Calculated properties

lithium gallium nitride in Ia-3, no. 206
functional: r2SCAN
second-order elastic constant C11: 266 GPa
second-order elastic constant C12: 29.7 GPa
second-order elastic constant C44: 85.0 GPa

La4CoO8 in C2/c, no. 15
functional: r2SCAN+U shifted to the HSE06 gap
refractive index at 589 nm in a direction 7° from the a axis: 2.32
refractive index nb at 589 nm: 2.32
refractive index n for 589 nm light polarised almost normal to the a–b plane: 2.40